Computed values

## BrH₄P [P4/nmm, no. 129]
DD-r2SCANH results
calculated electronic band gap: 6.5 eV

## ordered Ba₀.₅Sr₀.₅Al₀.₅Ga₁.₅O₄ [P3, no. 143]
PBEsol results
remark: doubtful
m_h* (harmonic average over directions): 1.984 m_0

## Ba2HFI2 [P-4m2], -0.8% uniaxial strain along [110]
PBEsol results
energy difference ΔE with respect to the unstrained lattice: 0.284 meV atom⁻¹
uniaxial stress σ (positive in tension): -0.414 GPa

## Al₃As₃Ga₄Sb₄ [R3m, no. 160]
HSE06 results
calculated direct band gap: 0.327 eV

## CoGa₄Ge₄Ni₃ [I4̄2m, no. 121], uniaxial [110] strain of -3.6%, laterally clamped
TASK results
mean density of states in a window of roughly ±0.4 eV centred on E_F: 0.415 states/eV per atom

## ordered AgScS₁.₅Se₀.₅ [C2, no. 5]
PBEsol results
lowest zone-centre optic mode frequency (negative when imaginary): 15.46 1/cm
⟨ε_∞⟩: 7.162
directionally averaged long-wavelength refractive index: 2.676

## HfS₂Sn [R3̄m, no. 166]
PET-OMat-S (machine-learned potential) results
lowest zone-centre optic mode frequency (negative when imaginary): 58.52 1/cm

## KNaTe₂Zn [I4̄m2, no. 119]
PBEsol results
average volume per atom: 30 Å³/atom

## CuAu-type MnRh
PBEsol results
calculated electronic band gap: 0.0 eV

## ZrPtPdAu [Pmmm]
r2SCAN+SOC results
mean density of states in a window of roughly ±0.2 eV centred on E_F: 1.068 states/eV per atom
Fermi-surface average of v_F: 2.321 10⁵ m/s

## BaLaNi2Sb2 [P-3m1]
SevenNet-l3i5 (machine-learned potential) results
elastic constant C44: 21.97 GPa
isotropic Poisson ratio (VRH): 0.344
v_L (polycrystal): 3.651 km/s
transverse acoustic velocity v_T in polycrystalline form: 1.782 km/s
Debye temperature (elastic): 201.7 K

## MgSc2HfN4 [P2/m], +3% uniaxial strain along [100], other dimensions held
PBEsol results
mean density of states in a window of roughly ±0.2 eV centred on E_F: 0.040 states/eV per atom
energy difference ΔE with respect to the unstrained lattice: 12.45 meV atom⁻¹
uniaxial stress σ (positive in tension): 11.69 GPa

## O₃Sr₂Zn [Immm, no. 71]
r2SCAN results
lowest zone-centre optic mode frequency (negative when imaginary): -201.6 1/cm
⟨ε_∞⟩: 4.073
directionally averaged long-wavelength refractive index: 2.018

## CuNiTe [F4̄3m, no. 216], external pressure of 15 GPa
PBEsol results
mean density of states in a window of roughly ±0.2 eV centred on E_F: 0.428 states/eV per atom
Fermi-surface average of v_F: 7.068 10⁵ m/s

## ordered AlP₀.₂₅As₀.₅Sb₀.₂₅ [P4̄m2, no. 115], fixed Ga₄PAs₂Sb cell
optB88-vdW results
calculated direct band gap: 1.143 eV

## MnNiRhTa [I4̄m2, no. 119]
r2SCAN+rVV10 results
remark: not the ground state
mean density of states in a window of roughly ±0.2 eV centred on E_F: 0.651 states/eV per atom
Fermi-surface average of v_F: 3.590 10⁵ m/s
spin polarization near E_F: -40.68 %
maximum local spin moment: 3.622 Bohr magnetons

## AsNiTe [P3m1, no. 156]
HSE06 results
remark: doubtful: it includes the strain energy of another functional's geometry
heat of formation: -0.2 eV atom⁻¹

## Ba₂Cl₂MgTe₂ [I4/mmm, no. 139]
HSE06 results
calculated electronic band gap: 2.2 eV

## O₆Pb₃Si [R3̄, no. 148]
RPA@r2SCAN results
heat of formation: -1.5 eV atom⁻¹

## MgAl2SiO6 [R-3]
r2SCAN+D3(BJ) results
remark: without LO-TO splitting
highest phonon wavenumber at q = 0 (without LO–TO splitting): 822 1/cm

## TiSi2C3 [P3m1]
HSE06 results
calculated electronic band gap: 1.6 eV

## ScPd4Au [F-43m]
r2SCAN results
calculated density: 11.14 g/cm³
avg. NN distance r_NN: 2.748 angstrom
lattice parameter along the a axis: 7.356 angstrom
average Pd-site bond length (6 nearest neighbors): 2.601 angstrom

## GaSc₃Zn₂ [P3̄m1, no. 164], ε_biax = +1.6% in the (0001) plane
LDA results
calculated electronic band gap: 0.0 eV

## In2SeS [Cm], -2% uniaxial strain along [010]
r2SCAN+D3(BJ) results
lattice parameter along the a axis: 11.61 angstrom
b lattice parameter: 3.944 angstrom
calculated density: 5.573 g/cm³
avg. NN distance r_NN: 2.589 angstrom
shortest bond length from Se to its first coordination sphere: 2.663 angstrom
largest Se–ligand distance in the first coordination shell: 2.672 angstrom